DFT results

[transition-state theory on PBEsol with r²SCAN+rVV10's prefactor] Cu/Cu(110), single adatom (remark: the same calculation in r2SCAN+rVV10 missed its lab check on barriers; the prefactor is assumed, and may be tenfold off): k_ex per path, adatom ↔ surface atom (T = 25 °C) = 630000 s⁻¹, k_ex per path, adatom ↔ surface atom (T = 100 °C) = 1.3e+07 s⁻¹, k_ex per path, adatom ↔ surface atom (T = 250 °C) = 4.3e+08 s⁻¹, k_ex per path, adatom ↔ surface atom (T = 400 °C) = 2.9e+09 s⁻¹
[transition-state theory on PBEsol with r²SCAN+rVV10's prefactor] lone molybdenum adatom on a pseudomorphic Au monolayer film on W(110) (remark: not checked against measurements; the added element's arrangement is assumed; the prefactor is assumed, and may be tenfold off): k_ex per path, adatom ↔ surface atom (T = 25 °C) = 79 s⁻¹, k_ex per path, adatom ↔ surface atom (T = 100 °C) = 9700 s⁻¹, k_ex per path, adatom ↔ surface atom (T = 250 °C) = 2.4e+06 s⁻¹, k_ex per path, adatom ↔ surface atom (T = 400 °C) = 5e+07 s⁻¹
[transition-state theory on r²SCAN+rVV10] individual Mo ad-atom on Mo(110) whose topmost layer has one in four atoms replaced by Zn (remark: not checked against measurements; the added element's arrangement is assumed; the prefactor is assumed, and may be tenfold off): k_ex per path, adatom ↔ surface atom (T = 25 °C) = 1.8e-08 s⁻¹, k_ex per path, adatom ↔ surface atom (T = 100 °C) = 0.00022 s⁻¹, k_ex per path, adatom ↔ surface atom (T = 250 °C) = 9.7 s⁻¹, k_ex per path, adatom ↔ surface atom (T = 400 °C) = 3700 s⁻¹